Q: What does PBEsol (partly with r2SCAN force constants) + T-matrix give for the point defect Y_Al in wurtzite AlN (neutral charge state) (remark: not checked against measurements)?
A: The resonant phonon-scattering frequency is 3.6 THz.

Q: What does r2SCAN+rVV10 give for a free-standing (112) film of 8 cation layers cut from tetragonal (P42/nmc) ZrO2 (indexed on a 3.6 × 3.6 × 5.2 Å cell, 2×1 cell, bare) (remark: not checked against measurements; it may have no barrier to the lower form; only metastable)?
A: The spacing between cation layers 1 and 2 (counted from the surface, mean of both faces) is 1.524 Å, the spacing between cation layers 2 and 3 (counted from the surface, mean of both faces) is 1.996 Å, the spacing between cation layers 3 and 4 (counted from the surface, mean of both faces) is 1.781 Å and the spacing between cation layers 4 and 5 (counted from the surface, mean of both faces) is 1.838 Å.

Task: estimate the transition-state theory on r2SCAN+rVV10 result for the reaction O-H* + Si(OEt)4 → O-Si(OEt)3* + EtOH (first ligand exchange) on hydroxylated monoclinic HfO2(-111), with 2.3 terminal OH and 2.3 bridging OH per nm² (1.31 nm² cell) (remark: this method missed its lab check on barriers; the products lie above the transition state).
Answer: log10 of the rate constant of crossing the barrier in s⁻¹ (from the adsorbed state, 100 °C) 5.6, log10 of the rate constant of crossing the barrier in s⁻¹ (from the adsorbed state, 200 °C) 7.1, log10 of the rate constant of crossing the barrier in s⁻¹ (from the adsorbed state, 300 °C) 8.1 and log10 of the rate constant of crossing the barrier in s⁻¹ (from the adsorbed state, 400 °C) 8.8

Task: estimate the PBE0-D3(BJ)//ωB97X-D3(BJ) result for gaseous CoCp2 (name: bis(cyclopentadienyl)cobalt) (remark: a ground state's spin is unsure).
Answer: electronic energy of the quartet relative to the doublet 0.15 eV

Task: estimate the harmonic transition-state theory on rev-vdW-DF2 result for cyclo[CH(O)CHCHCHCHCH](ad) → C₆H₆(ad) + O(ad) on ruthenium (0001) (remark: this method missed its lab check on barriers).
Answer: log10 of the forward rate constant in s⁻¹ (200 °C) 8.2, log10 of the forward rate constant in s⁻¹ (300 °C) 9.1, log10 of the forward rate constant in s⁻¹ (400 °C) 9.7 and log10 of the backward rate constant in s⁻¹ (300 °C, per site at unit coverages) -4.0

Task: estimate the HSE06 result for a Hᵢ-Nᵢ pair in 4H-SiC (spin magnetic moments of 1 and 0 μB in charge states +1 and 0, respectively) (remark: such barriers missed their lab check, and real ones can be far lower).
Answer: classical capture barrier from the configuration-coordinate curves (electron capture at charge +1) 2.20 eV, Marcus capture barrier (electron capture at charge +1) 2.07 eV, classical capture barrier from the configuration-coordinate curves (hole capture at charge 0) 0.01 eV and Marcus capture barrier (hole capture at charge 0) 0.01 eV

Q: What does r2SCAN + Landauer transport give for the Σ9 (114)[1-10] symmetric tilt grain boundary in CsCl-type RhAl (remark: this method missed its lab check on pure metals' clean boundaries)?
A: The specific resistance is 3.65 fΩ m², the mean electron reflection probability is 62.3 % and the Landauer conductance per area is 0.1703 ×10¹⁵ S/m².

Q: What does LAK on r2SCAN geometries give for an O atom (bonded to 2 Ga and 1 Zn at 1.84 to 1.98 Å) in a-InGaZnO₄ cooled at a rate of 3 × 10¹² K/s (pristine structure from quench run 3) (remark: such values missed their lab check; a learned potential made the glass)?
A: The quadrupole coupling C_Q of ¹⁷O is 4.40 MHz.

Task: estimate the PBE0-D3(BJ)/SMD//B3LYP-D4 result for the Ge-H cleavage reaction between the HF₂⁻ anion and SiGe in aqueous media (cluster model: Ge(SiH₃)₂F-H) (microsolvated by 3 additional H2O, c(etchant) = 1 mol/L, direct path without an adduct) (remark: this method missed its lab check).
Answer: Gibbs energy of the reactant complex relative to the separated reactants (25 °C) 19.0 kJ/mol, Gibbs energy of the transition state relative to the separated reactants (2 Ge-F bonds form, Ge-H breaks and H transfer, 25 °C) 120.7 kJ/mol and Gibbs energy of the product complex relative to the separated reactants (25 °C) 7.7 kJ/mol

Task: estimate the r2SCAN on r2SCAN+rVV10 geometries result for a C atom (in CH3O; bonded to 3 H and O, and to La of the surface) of reacted MeOH (split into CH3O (on La) and H (on La and O)) on clean hexagonal La₂O₃(0001) (coverage 0.83 × 10¹⁴ cm⁻²) (remark: other products may be lower; a little less sure, as it converged slowly).
Answer: Bader charge of C (with the core hole, counting its charge) -0.56 e and adsorbate's gain of Bader electrons with the core hole (which overstates the charge transfer) 0.18

Task: estimate the HSE06 on r2SCAN geometries result for Co interstitial migration in Mo₂N (I4₁/amd, #141) (remark: not checked against measurements; the host's order may not be its lowest; the perfect host can distort, which makes this less sure; a lower, rearranged form of the interstitial may be missing; a hybrid on so coarse a k-mesh is unreliable in a metal).
Answer: migration barrier (in all three dimensions) 1.49 eV

Task: estimate the r2SCAN-D4//ωB97X-D3(BJ) result for dissociative ionization of gas-phase NiF₃ by electron impact to give NiF₂⁺ + F + 2e⁻ (remark: not checked against measurements).
Answer: thermochemical threshold energy at 0 K 14.18 eV

Q: What does rev-vdW-DF2 give for the reaction MoH2Cp2* → MoH2(Cp)* + (Cp)* on Mo(110) precovered with 4.6 NH per nm² (1.75 nm² cell) (remark: this method missed its lab check on clean surfaces' barriers; the clean surface was searched harder than the layer; the clean surface's value is doubtful)?
A: The energy of the transition state less that on the clean surface, both relative to the gas is 0.72 eV.

Task: estimate the r2SCAN result for a Si dangling bond (backed by three Si) with added OH near the interface of nitrided SiO2 on Si(001) (1.4 Å on the silicon side of interface no. 1) (remark: one site in one model; shallow levels aren't counted; a lower structure may be missing).
Answer: stable charge across the gap of Si 0.00 e

Q: What does RPBE give for Ru cluster with 6 atoms on Ag(111) (lowest-energy structure found, unreacted with the surface) (remark: the same calculation in r2SCAN+rVV10 missed its lab check)?
A: The binding energy per atom against isolated adatoms (positive if bound) is 2.09 eV, the energy per atom relative to the bulk metal is 1.93 eV, the binding energy per atom against free atoms (positive if bound) is 4.05 eV, the energy to split into adsorbed clusters of 4 and 2 atoms is 3.42 eV and the energy to split into adsorbed clusters of 3 and 3 atoms is 3.87 eV.

Task: estimate the r2SCAN+rVV10//rev-vdW-DF2 result for the loss of one H atom from adsorbed CH₃NH to the Ir(111) surface, leaving CH₃N* and H* (remark: the same calculation in rev-vdW-DF2 missed its lab check).
Answer: activation barrier from the adsorbed reactant 0.92 eV

Task: estimate the rev-vdW-DF2 result for CH3CH2CH2 adsorbed on Hf/N-terminated HfN(100) (remark: the program warned about an electronic state).
Answer: net Bader charge on the adsorbate -0.65 e, work function change on adsorption (one adsorbate per 1.03 nm²) 0.18 eV and highest harmonic wavenumber of the adsorbate 2993 cm-1

Q: What does HSE06 ΔSCF on r2SCAN+rVV10 geometries give for a C atom (in C6H10; bonded to 2 H and 2 C; one of 2 alike) of reacted 3-hexyne (inserted into a surface Si-N bond) on amorphous Si3N4 with 4.3 NH2 and 4.3 NH per nm² (coverage 0.86 per nm²) (remark: not checked against measurements; one small patch, and a learned potential made the glass; the surface is metastable, as it has a lower form; other products may be lower)?
A: The core-level C 1s binding-energy shift (relative to C bonded to 2 H and 2 C in gaseous hexyne) is -2.21 eV.

Q: What does TASK give for H_i near the a-Al₂O₃/a-InGaZn₄O₇ interface (4.5 Å deep in the amorphous Al₂O₃ measured from interface #1, number of bonds: 1 to O for charge +1 e, 2 to Al for charge -1 e) (remark: one site in one model; a metastable level in HSE06; the same calculation in HSE06 missed its lab check)?
A: The transition level above valence band of amorphous InGaZn4O7 (0/-1) is 0.84 eV.

Task: estimate the r2SCAN-D4//ωB97X-D3(BJ) result for dissociative ionization of gas-phase CuCl(NH₂) by electron impact to give Cu(NH₂)⁺ + Cl + 2e⁻ (remark: not checked against measurements; the double hybrid and the other functionals disagree).
Answer: thermochemical threshold energy at 0 K 11.92 eV

Q: What does ωB97M-V//ωB97X-D3(BJ) give for gaseous BCl2(OtBu) (name: (tert-butoxy)dichloroborane) (remark: not checked against measurements)?
A: The vertical ionization energy is 10.94 eV and the adiabatic ionization energy is 10.11 eV.

Task: estimate the rev-vdW-DF2 on r2SCAN+rVV10 geometries result for the reaction Si-CH3 + H2O → Si-OH + CH4 of one molecule with one Si-CH3 bond in amorphous organosilicate dielectric (SiCOH) containing one -CH3 group per silicon atom (simulated as Si₂₂C₂₂O₃₃H₆₆) (one bond chosen as representative, 1.84 Å long, coordination 3 O + 1 C at the attacked Si and 3 H + 1 Si at the leaving C, angles to the bond at that C 109°, 111°, 113°) (remark: not checked against measurements; the glass is a bond-switching model).
Answer: energy of the molecule beside the bond before it reacts (relative to the free gas and the empty glass) 0.02 eV

Task: estimate the PBEsol + defect scattering theory result for the point defect V_Hf in HfSi (Pnma, #62) (remark: not checked against measurements; only the initial slope, as a whole at.% may add far less; spin-orbit coupling would change it).
Answer: residual resistivity in the dilute limit (averaged over directions) 84.9 μΩ cm per at.%

Q: What does r2SCAN ΔSCF on r2SCAN+rVV10 geometries give for a surface Cu atom (bonded to 9 Cu, and to Ge of the adsorbate; level with the adsorbate-free surface's top heavy atom; one of 2 alike) beside intact adsorbed Ge2H6 on clean Cu(111) (coverage 1.14 × 10¹⁴ cm⁻²) (remark: its lab check passed, but had no case like this; partly dissociated, with a bond stretched by over 18%; at best metastable, as a reacted form is lower)?
A: The core-level Cu 2p3/2 binding energy (from the Fermi level, calibrated to one measured line) is 932.62 eV, the core-level Cu 2p3/2 binding-energy shift (relative to the substrate's own line) is -0.18 eV, the initial-state part of the Cu 2p3/2 shift (relative to the substrate's own line) is -0.33 eV and the final-state (screening) part of the Cu 2p3/2 shift (relative to the substrate's own line) is 0.15 eV.